First-principles data

When W(CO)6 adsorbed on OH-terminated amorphous SiO2 (4.1 OH nm⁻²) (1.45 nm² slab cell, gas phase at 10 Pa) is calculated with transition-state theory on HSE06-D3(BJ)//r2SCAN+rVV10 (remark: not checked against measurements; one patch of a glass that a learned potential made; the slab has a lower form), the log10 of the equilibrium fractional coverage by the intact molecule at 250 °C, ignoring reactions is -5.8.